Computed values

compound	symmetry	case	theory	remark	result
B at an Ta site in a-Ta2N	-	mean of the per-site values	PBEsol on r2SCAN geometries	not checked against measurements; a learned potential made the glass; some hops don't start from their lowest state; sites were chosen for an easy hop of the host's atom	E_m into a neighbouring V_Ta 0.37 eV
the gas-phase reaction SnH3(vinyl) → SnH2 + C2H4	-	-	transition-state theory on ωB97M-V//PBE0-D3(BJ)	not checked against measurements	lg(k∞/s⁻¹) at T = 200 °C -12.9; lg(k∞/s⁻¹) at T = 300 °C -8.3; lg(k∞/s⁻¹) at T = 400 °C -5.0
amorphous SiBCN with 8% H (modelled as Si28B24N54C8H10)	-	one Ar atom	r2SCAN+rVV10	not checked against measurements; the glass is a bond-switching model; in some cells counted from a lower form of the glass	E_sol (most stable site, vs. free gas, < 0 if bound, median of 5 cells) -0.30 eV; solution energy E_sol including ZPE at the lowest-energy site (vs. the free gas, negative = bound, median of 5 cells) -0.29 eV
H-capped (2×2) GaP(001)	-	reaction GaCH3(g) → GaCH3* (adsorption of a growth species), one H on each dimer, 1.18 nm² cell	r2SCAN+rVV10	-	change in the cell's outward dipole (with the molecule adsorbed, from the slab before adsorption) 0.08 e Å
MoSe2 (bottom)/H-MoSTe (top) bilayer with AbA CaC stacking and S-Mo-Te planes in ascending order	-	site letters run upward, cations lowercase and anions uppercase, layers constrained to equal in-plane lattice constants	HSE06 on r2SCAN+rVV10 geometries	not checked against measurements	valence band maximum at the Γ point with respect to the top-surface vacuum level -3.975 eV; projected weight of the highest-energy valence band state on layer 1 from the bottom 62 %; projected weight of the highest-energy valence band state on layer 2 from the bottom 38 %; conduction band edge at a fraction 0.56 of the path from Γ to K with respect to the vacuum level above the slab -3.132 eV; wavefunction weight on layer 1 from the bottom at the conduction band edge E_c 2 %; wavefunction weight on layer 2 from the bottom at the conduction band edge E_c 98 %
SiH3(NMe2) adsorbed on Si(111), with one CH3 on each top Si atom	-	coverage 0.87 × 10¹⁴ cm⁻², molecular state	HSE06-D3//r2SCAN+rVV10	not checked against measurements	E_ads (negative for stable adsorption) -0.38 eV
bare RuAl(110)	-	C atom (in C4H4S; bonded to H and C, and to Al and 2 Ru of the surface) of reacted thiophene (rearranged), coverage 1.00 per nm²	r2SCAN ΔSCF on r2SCAN+rVV10 geometries	not checked against measurements; other products may be lower	core-level C 1s binding-energy shift (relative to C bonded to H, C and S in gaseous thiophene, after adding the adsorbate-free surface's work function) -2.38 eV; initial-state part of the C 1s shift (relative to C bonded to H, C and S in gaseous thiophene, after adding the adsorbate-free surface's work function) 0.98 eV; final-state (screening) part of the C 1s shift (relative to C bonded to H, C and S in gaseous thiophene, after adding the adsorbate-free surface's work function) -3.36 eV
non-crystalline TiO2 with 4.1 surface OH groups per square nanometer	-	reaction O-H* + MoO2Cl2 → O-MoO2Cl* + HCl at a full inhibitor layer of acetic acid (bound by AcOH + OH* → C2H3O2* + H2O; 4.1 per nm²), less one molecule per cell,, A = 1.46 nm², P = 10 Pa	transition-state theory on r2SCAN+rVV10	not checked against measurements; one patch of a glass that a learned potential made; with estimated vibrations	log10(r_net / s⁻¹) per site at 250 °C, competing reactions neglected 1.8; log10(r_net / s⁻¹) per site at 400 °C, competing reactions neglected 1.3; log10(r_net / s⁻¹) per site at 550 °C, competing reactions neglected 0.9
the gas-phase ion-pair formation e⁻ + TaOI → TaO⁺ + I⁻ + e⁻	-	-	r2SCAN-D4//ωB97X-D3(BJ)	not checked against measurements; a ground state's spin is unsure	0 K thermochemical limit for the reaction 7.99 eV
LaNi2Si	R-3m	monocrystalline, zero surface specularity, mean over crystallographic orientations	RPBE + a Boltzmann size-effect model	not checked against measurements; its bulk resistivity comes from a calculation that missed its lab check	295 K resistivity of a square nanowire, 5 nm × 5 nm cross-section 57.8 micro-ohm cm; 295 K resistivity of a square nanowire, 10 nm × 10 nm cross-section 41.5 micro-ohm cm; 295 K resistivity of a square nanowire, 20 nm × 20 nm cross-section 33.5 micro-ohm cm; 295 K resistivity of a square nanowire, 50 nm × 50 nm cross-section 28.9 micro-ohm cm
c-boron nitride	-	In-on-B substitution, uncharged	r2SCAN	-	distance of the indium atom from its nominal lattice position 0.00 angstrom
the reaction MoO(PhEt)* → MoO* + PhEt* on Mo(321)	-	PhEt: ethylbenzene	harmonic transition-state theory on r2SCAN+rVV10//rev-vdW-DF2	the same calculation in rev-vdW-DF2 missed its lab check on barriers	base-10 logarithm of the forward reaction rate constant in s⁻¹ at 200 °C 3.4; base-10 logarithm of the forward reaction rate constant in s⁻¹ at 300 °C 5.0; base-10 logarithm of the forward reaction rate constant in s⁻¹ at 400 °C 6.2; log10 of the site-normalized backward rate constant in s⁻¹ at unit coverages, 300 °C 5.4
Al0.83Sc0.17N (wurtzite), In content 8.33% of cation sites	-	zero pressure, one Al36Sc8In4N48 SQS	r2SCAN+rVV10	-	average Born effective charge of N perpendicular to the c axis -2.66 e; mean BEC of N along c -2.82 e
amorphous InGaZnO4 generated with a cooling rate of 3 K/ps	-	O atom (neighbours Zn at 2.03 Å (which has 5 O), In at 2.11 Å (5 O), In at 2.19 Å (6 O), Zn at 2.21 Å (5 O)), sample 5, generated by quenching, no defect introduced	r2SCAN	not checked against measurements; a learned potential made the glass	initial-state O 1s binding energy relative to the average for oxygen in the defect-free film -0.47 eV
aqueous-phase oxidation of the Ge-H bond in the GeH(GeH3)(OH)-H cluster model of Ge by the HO2⁻ anion	-	reactants plus 3 explicit H2O, etchant conc. 1 M, multistep oxidative route	ωB97M-V/SMD//B3LYP-D4	this method missed its lab check; probably too high, as this functional overestimates saddles with a long O-O bond	ΔG(isolated reactants → TS2) at 25 °C (H-O forms while Ge-H and O-O break in TS2) 112.1 kJ mol⁻¹
β-Si3N4(0001) (NH2: 6.0 nm⁻², NH: 6.0 nm⁻²)	-	band of the umbrella of CH3 bonded to Si (one mode per cell) at the reacting site after the step N-H* + SiMe2(NMe2)2 → N-SiMe(NMe2)2* + CH4, supercell cross-section 1.5 nm²	PBEsol	not checked against measurements; the product may have lower forms; rough, from few k-points	in-plane IR intensity per cell (x + y) 57 km/mol
gas-phase dissociative electron attachment e⁻ + GaCl3(NMe3) → GaCl2(NMe3) + Cl⁻	-	-	r2SCAN-D4//ωB97X-D3(BJ)	not checked against measurements	0 K thermochemical limit for the reaction 0.90 eV
non-crystalline HfO2 with 6.7 surface OH groups per square nanometer	-	HfCl4 adsorbed on a full inhibitor layer of aniline (bound by aniline + OH* → C6H6N* + H2O; 4.2 per nm²), less one molecule per cell,, A = 1.19 nm², P = 10 Pa	transition-state theory on optB88-vdW//r2SCAN+rVV10	not checked against measurements; it binds more strongly between the inhibitors; one patch of a glass that a learned potential made; rates may be too high at low temperature; with estimated vibrations	log10(equilibrium coverage) of the molecularly adsorbed species at 250 °C, as a fraction of sites and with reactions neglected -7.4
non-crystalline Al2O3 with 7.2 surface OH groups per square nanometer	-	reaction Ru(tmm)(CO)3 → Ru(tmm)(CO)2* + CO (Ru(tmm)(CO)3 = tricarbonyl(trimethylenemethane)ruthenium) at a full inhibitor layer of (dimethylamino)trimethylsilane (bound by SiMe3(NMe2) + H* → SiC3H9* + C2H7N; 2.7 per nm²), simulation cell cross-section 1.11 nm²	rev-vdW-DF2//r2SCAN+rVV10	not checked against measurements; a higher saddle may lie on the way; from a constrained structure, not a true saddle; one patch of a glass that a learned potential made; the slab has a lower form	apparent activation energy relative to the separated reactants 2.87 eV; E_a from the adsorbed state 3.45 eV; transition-state energy difference between the inhibited and uninhibited surfaces (inhibited − uninhibited, each at its best site) 2.00 eV
bare C54-TiSi2(001)	-	reaction MoO2Cl2 → MoOCl2* + O* at a full inhibitor layer of pyridine (bound by pyridine → C5H4N* + H*; 3.8 per nm²), 1.57 nm² cell	r2SCAN+rVV10	the slab has a lower form	interatomic distance between the reacting molybdenum and oxygen atoms at the transition state 2.21 angstrom; interatomic distance between the reacting molybdenum and silicon atoms at the transition state 2.39 angstrom; interatomic distance between the reacting oxygen and silicon atoms at the transition state 1.74 angstrom
gaseous Si(SiH3)F	-	name: fluoro(silyl)silicon	binary-encounter-Bethe (BEB) theory on Hartree-Fock orbitals with an ωB97M-V threshold	not checked against measurements	ionization rate constant K_iz for Maxwellian electrons at T_e = 2 eV 4.8e-16 m³/s; ionization rate constant K_iz for Maxwellian electrons at T_e = 3 eV 3e-15 m³/s; ionization rate constant K_iz for Maxwellian electrons at T_e = 5 eV 1.6e-14 m³/s; ionization rate constant K_iz for Maxwellian electrons at T_e = 10 eV 7e-14 m³/s
clean Si0.5Ge0.5(001)-2×1	-	reaction SiH3CH3(g) → SiH2CH3* + H* (dissociative adsorption) at the two atoms of one dimer (bare Si and bare Si), 2.46 nm² cell	HSE06-D3(BJ)//r2SCAN+rVV10	not checked against measurements; one random arrangement of the alloy	adsorption energy prior to reaction, negative for binding -0.61 eV; E_rxn (product vs. separated reactants) -2.33 eV
acetylacetone (enol) adsorbed on hydroxylated bixbyite Y2O3(111), with 3.1 bridging OH per nm²	-	coverage 0.52 × 10¹⁴ cm⁻², molecular state	r2SCAN+rVV10	at best metastable, as a reacted form is lower in r2SCAN+rVV10	shortest bond from adsorbate C to surface Y 2.73 angstrom; shortest bond from adsorbate O to surface Y 2.39 angstrom; shortest bond from adsorbate C to surface O 1.44 angstrom
a free-standing (110) film of 8 cation layers cut from monoclinic (P21/c) ZrO2	-	at -3% biaxial strain, bare	r2SCAN+rVV10	not checked against measurements	mean bond length in cation plane 1 from each surface, averaged over both sides 2.058 angstrom; mean bond length in cation plane 2 from each surface, averaged over both sides 2.119 angstrom; mean bond length in cation plane 3 from each surface, averaged over both sides 2.120 angstrom; mean bond length in cation plane 4 from each surface, averaged over both sides 2.124 angstrom
the gas-phase dissociative electron attachment e⁻ + SiMe2(NHtBu) → SiMe2⁻ + NHtBu	-	-	B2GP-PLYP-D3(BJ)//ωB97X-D3(BJ)	not checked against measurements	0 K thermochemical limit for the reaction 2.82 eV
titanium nitride	Fm-3m	neutral N monovacancy, N chemical potential set to that of the pure element	PBEsol on rescaled r2SCAN geometries	not checked against measurements	defect formation enthalpy ΔH_f 2.8 eV
gas-phase insertion Ru(CH3)Cp(CO)2 + SiH2 → Ru(SiH2CH3)Cp(CO)2	-	-	ωB97M-V//ωB97X-D3(BJ)	this method missed its lab check on transition metals' reaction enthalpies	enthalpy change from reactants to products at 298 K -349.0 kJ mol⁻¹; Gibbs free energy of the products relative to the reactants at 100 °C and 1 bar -289.1 kJ mol⁻¹; Gibbs free energy of the products relative to the reactants at 200 °C and 1 bar -272.5 kJ mol⁻¹; Gibbs free energy of the products relative to the reactants at 300 °C and 1 bar -255.9 kJ mol⁻¹; Gibbs free energy of the products relative to the reactants at 400 °C and 1 bar -239.4 kJ mol⁻¹
amorphous In-Ga-Zn oxide (In:Ga:Zn = 5:1:3)	-	O atom (of a hydroxyl; neighbours In at 2.13 Å (which has 6 O), In at 2.15 Å (4 O), In at 2.31 Å (5 O); H at 0.992 Å; 0.99 Å from the defect) at interstitial H (charge -1; as a hydroxyl; nearest metals Ga at 2.4 Å, In at 2.4 Å, In at 2.7 Å, Ga at 2.9 Å and In at 2.9 Å)	r2SCAN ΔSCF	a learned potential made the glass; the structure isn't a minimum in HSE06; metals trap two of the electrons, and in HSE06 such forms are almost never as stable as charge +1; includes a lasting rearrangement of the glass; without the cell's charged background, about 0.2 eV higher per unit of positive charge	O 1s chemical shift in binding energy, referenced to the average of all O sites in the defect-free film 1.58 eV
gas-phase abstraction from IrF6 by atomic hydrogen to form IrF5 and HF	-	-	transition-state theory with Eckart tunneling on r2SCAN-D4//ωB97X-D3(BJ)	not checked against measurements; spin-contaminated; part of the path wasn't followed, so the barrier may be higher; strong spin-orbit coupling is left out	log10 of the high-pressure-limit rate constant (cm³ molecule⁻¹ s⁻¹) at 100 °C -8.7; log10 of the high-pressure-limit rate constant (cm³ molecule⁻¹ s⁻¹) at 200 °C -8.8; log10 of the high-pressure-limit rate constant (cm³ molecule⁻¹ s⁻¹) at 300 °C -8.8; log10 of the high-pressure-limit rate constant (cm³ molecule⁻¹ s⁻¹) at 400 °C -8.9
tetragonal lead titanate	-	P-on-O substitution, Wyckoff site 1b, CN = 1 (Ti), d_avg = 1.76 Å, elemental reservoirs	rev-vdW-DF2 with HSE06 band edges	an unsure finite-size correction; a lower state may be missing; not checked against measurements	formation energy (E_F = E_g/2) 5.89 eV; thermodynamically stable charge state at E_F = E_VBM + E_g/2 7 e
Ti-doped polar orthorhombic ZrO2 (Pca2₁) with Ti on 6.25% of cation sites	-	biaxially strained (+1%) (001) film, single Zr30Ti2O64 SQS, coherent polarization reversal by exchange of the polar and nonpolar spacer layers	r2SCAN+rVV10	not checked against measurements	reaction energy of polarization switching, E_final − E_initial, without dopant rearrangement 0.0 meV per formula unit; c-axis spontaneous polarization, half the polarization change on switching 46.7 μC/cm²
the reaction iPr-amd* + O* → CH3CH(CH3)NC(CH3)NC(CH3)CH3* + OH* on Cu(111)	-	iPr-amd: N,N'-diisopropylacetamidinate	rev-vdW-DF2	-	d(C–H) at the transition state for the bond being cleaved 1.42 angstrom; H···O distance in the TS geometry (bond making) 1.13 angstrom; modulus of the imaginary harmonic frequency of the transition structure on a rigid slab 925 cm-1; net adsorbate charge at the transition state from Bader analysis -1.05 e; zero-point vibrational energy correction to the forward reaction barrier -0.17 eV